crystal  space group  system  method  remark  result
Si-rich a-SiN:H with 13 at.% H (Si$_{52}$N$_{56}$H$_{16}$ model)  -  reaction Si-N + H2 → Si-H + H-N of one molecule with one Si-N bond, at a typical 1.75 Å bond making Si–N–Si angles of 125° and 127°, target Si bonded to 4 N, leaving N to 3 Si  PBE0-D3(BJ) on r2SCAN+rVV10 geometries  the glass is a bond-switching model  calculated Γ-point band gap of the cell before the molecule is introduced 3.99 eV; calculated band gap E$_{g}$ of the simulation cell (Γ point, pre-reactive complex) 3.99 eV; calculated zone-center band gap of the reacted supercell 4.01 eV
gas-phase ion-pair formation e⁻ + Ti(OMe)3(SMe) → Ti(OMe)2(SMe)⁺ + OCH3⁻ + e⁻  -  -  ωB97M-V//ωB97X-D3(BJ)  not checked against measurements  0 K thermochemical threshold energy 9.33 eV
SiBrI bound to the Si-terminated (210) face of TiSi (unit cell with b < c < a)  -  -  optB88-vdW//rev-vdW-DF2  the same calculation in rev-vdW-DF2 missed its lab check  formation energy relative to HBr(g), SiH$_{4}$(g), HI(g) and H$_{2}$(g) -3.00 eV
MgO(111) hydroxylated to 13.1 bridging OH per nm²  -  reaction O-H* + Hf(NMe2)4 → O-Hf(NMe2)3* + HNMe2 (first ligand exchange), 0.91 nm² surface cell  transition-state theory on r2SCAN+rVV10  this method missed its lab check on barriers; crowded by its periodic images  log10 k (s⁻¹) for barrier crossing from the adsorbed state, 100 °C 9.0; log10 k (s⁻¹) for barrier crossing from the adsorbed state, 200 °C 9.7; log10 k (s⁻¹) for barrier crossing from the adsorbed state, 300 °C 10.1; log10 k (s⁻¹) for barrier crossing from the adsorbed state, 400 °C 10.4
o-HfO$_{2}$ (Pca21) with 12.5 cation % Al filled layer by layer into adjacent cation planes stacked along [001] and compensating vacancies at 3.12% of the O positions  -  mechanically free, Hf$_{28}$Al$_{4}$O$_{62}$ cell, monodomain, long axis as 1, polarization as 3, sign of P taken from the fluorite reference  PBEsol  not checked against measurements  stiffness matrix element C44 61 GPa; stiffness matrix element C55 41 GPa; stiffness matrix element C66 97 GPa
a-InZnO (In:Zn = 2:1)  -  In atom (neighbours O at 2.12, 2.15, 2.16, 2.18 and 2.25 Å; H at 2.12 Å; nearest metal In at 3.19 Å; 2.12 Å from the defect) at interstitial H (charge 0; as H on metal; nearest metals Zn at 1.7 Å, In at 2.1 Å, Zn at 3.0 Å, Zn at 3.3 Å and In at 3.4 Å)  LAK on r2SCAN geometries  a learned potential made the glass; the structure isn't a minimum in HSE06; this form is never the stable one in HSE06  integrated s spin density within the atom's PAW sphere -0.008 electrons; on-site p spin magnetisation within the PAW radius 0.003 electrons; d contribution to the atomic spin moment inside the PAW sphere 0.014 electrons
rhombohedral YOF  R$\bar{3}$m, rhombohedral  $\mathrm{Si_{i}}$ center  HSE06  a lower state may be missing; the host's gap may be too narrow; this method missed its lab check  trap level E$_{t}$ − E$_{v}$ (0/2+) 4.89 eV; trap depth E$_{c}$ − E$_{t}$ (0/2+) 1.74 eV; trap level E$_{t}$ − E$_{v}$ (2−/0) 5.03 eV; trap depth E$_{c}$ − E$_{t}$ (2−/0) 1.60 eV
hexagonal GaN (P63mc) in which Te substitutes for 2.08% of the N (dopant concentration 9.2×10²⁰ cm⁻³)  -  periodic arrangement of neutral dopant atoms, cell size and shape as in the undoped r2SCAN bulk  r2SCAN  not checked against measurements  spin–orbit coupling (SOC) contribution to the Fermi level position above the conduction band bottom for rigid-band filling of the pure host to the same electron density 0.000 eV